elementary step CH3CO* + * → CH2CO* + H* on Ni(111) by rev-vdW-DF2 (remark: this method missed its lab check) => activation energy from the adsorbed reactant 0.78 eV
the reaction HCl* → Cl* + H* on Co/Si-terminated CoSi(100) by RPBE//rev-vdW-DF2 => activation energy from the adsorbed reactant 0.11 eV, saddle-point energy with respect to the gaseous reactant 0.07 eV
Al(CH3)F* dissociation to Al(CH3)* + F* on the NiAl(110) surface exposing both Al and Ni by RPBE//rev-vdW-DF2 (remark: the top lies below the separated reactants or products) => activation energy from the adsorbed reactant 0.64 eV
the reaction Al(CH3CH(CH2)CH3)(Cp)* → Al(CH3CH(CH2)CH3)* + (Cp)* on Al/Rh-terminated RhAl(110) by optB88-vdW//rev-vdW-DF2 (remark: the same calculation in rev-vdW-DF2 missed its lab check) => activation energy from the adsorbed reactant 0.20 eV